Computed values

We ran DD-r2SCAN on Te_Si-Bi_Si in diamond cubic Si (net spin 0 μB at charge +1 and 1 μB at charge 0) (remark: it has rearranged away from the named sites; from an extrapolated curve; such barriers missed their lab check, and real ones can be far lower) and found that its classical e⁻ capture barrier (CCD curve crossing, q_initial = +1) is 0.12 eV. When Va_O-Lu_Hf in monoclinic HfO2 (on the O site with 3 Hf neighbours at a mean 2.08 Å, net spin 0 μB at charge +1 and 1 μB at charge 0, in a metastable form at charge 0) is calculated with hybrid DFT (HSE06) (remark: from an extrapolated curve; such barriers missed their lab check, and real ones can be far lower), the classical e⁻ capture barrier (CCD curve crossing, q_initial = +1) is 0.04 eV. We ran HISS on the C_O defect in m-ZrO2 (on the O site with 3 Zr neighbours at a mean 2.09 Å, net spin 1 μB at charge +1 and 0 μB at charge 0, in a metastable form at charge 0) (remark: one charge is never the lowest (negative U); such barriers missed their lab check, and real ones can be far lower) and found that its classical e⁻ capture barrier (CCD curve crossing, q_initial = +1) is 0.20 eV and its Marcus-theory energy barrier to electron capture, initial charge +1 is 0.16 eV.